Simulation summary

Au7Zn2 (space group P-31m)
functional: r2SCAN
volume: 16.9 Å³/atom